DFT results

crystal  symmetry  system  theory  remark  result
NaCuZrSe₃  Pnma, No. 62  -  r2SCAN  -  ΔEf -1.3 eV per atom
Rb2GeF6  P-3m1  (01-11) surface  r2SCAN  -  specific surface energy 0.2 J m-2
Cs2K2TeO5  P42/mnm  interstitial Al  r2SCAN  with the framework broken  Al–host binding energy for a single guest atom 2.44 eV
Ta₅Mo₄Fe  P4/mmm, No. 123  (0 0 1) facet  RPBE  -  DFT (RPBE) adsorption energy for H* -0.56 eV; adsorption energy of OH calculated with the RPBE functional -1.277 eV; DFT-RPBE adsorption energy of atomic hydrogen minus that of OH 0.72 eV